Calculated properties

With GW (G0W0@PBE), we obtain for CsAlAsH [P3m1] (+0.8% biaxial strain in the (0001) plane) a calculated band-gap energy of 2.64 eV. Calculations on AgTi2 [I4/mmm] (uniaxial strain ∥ [001]: -1.5%) with DFT-r2SCAN yield an electronic density of states near the Fermi level (within about 0.2 eV) of 0.525 states/eV per atom, a mean Fermi velocity ⟨vF⟩ of 3.950 10⁵ m/s, an E(ε) − E(0) of 0.399 meV per atom and a uniaxial tensile stress (negative in compression) of -0.841 GPa. Calculations on SSeTe2W2 [P3m1] with evGW0@PBEsol yield a calculated band-gap energy of 0.79 eV. With HSE06+D3, we obtain for C2HgN2O2 [Cmce] (pressurized to 3 GPa) a longest Hg–neighbour distance in the first coordination sphere of 2.022 Å and a volumetric strain of -14.09 %.